DFT results

[SevenNet-l3i5 (machine-learned potential)] monoclinic PbCl2 (P21/m): lowest q = 0 optical phonon frequency ν_opt (minus sign if imaginary) = 33.67 cm⁻¹
[SG4] tetragonal Rb2KTeH (P4/mmm), uniaxial strain ∥ [100]: +2% (remark: without LO-TO splitting): top zone-centre optical mode = 684 cm⁻¹
[r²SCAN] cubic MgZrAuZn (F-43m): formation energy = -0.47 eV atom⁻¹
[PBEsol] rutile HfO2 (P42/mnm) (remark: doubtful: two programs disagree under PBEsol): orientation-averaged phonon thermal conductivity at 300 K = 25.51 W/(m·K), κ_lat ⊥ c at 300 K = 22.13 W/(m·K), phonon thermal conductivity along the c-axis at 300 K = 32.26 W/(m·K), lattice thermal conductivity (κxx + κyy + κzz)/3 at 300 K with one isotope per element = 25.65 W/(m·K) [experimental value: HfO2 (monoclinic, P21/c): thermal conductivity 1.14 W/(m K); HfO2 (phase not stated): thermal conductivity 1.1 W/(m K) (298 K)]
[HSE06] triclinic Tl2SiSe3 (P-1), (001) biaxial strain, ε = -0.8%: d_max from Si to its first coordination shell = 2.321 angstrom, out-of-plane strain normal to (001) = 0.449 %
[r²SCAN] rhombohedral LiRhSe2 (R-3m): formation energy = -0.82 eV atom⁻¹
[r²SCAN] Rb2InScS4 (P2/m): me* = 0.44 m_e
[HISS] VRuNi2 (P4/mmm): lowest q = 0 optical phonon frequency ν_opt (minus sign if imaginary) = 164.2 cm⁻¹
[LDA] Y4Ir3Pd (P4/mmm): electronic DOS in a window of about ±0.2 eV centered on the Fermi energy = 0.498 states/eV per atom
[r²SCAN+D3(BJ)-ATM] orthorhombic YAgTeSe (Cmm2): formation energy = -1.27 eV atom⁻¹
[PBEsol] Ni2CuAl (I4/mmm), +0.5% biaxial strain in the (001) plane (remark: without LO-TO splitting): top zone-centre optical mode = 334 cm⁻¹
[r²SCAN] orthorhombic CSiGe2 (Pmm2): electronic DOS in a window of about ±0.2 eV centered on the Fermi energy = 0.205 states/eV per atom, average Fermi velocity = 9.462 10⁵ m/s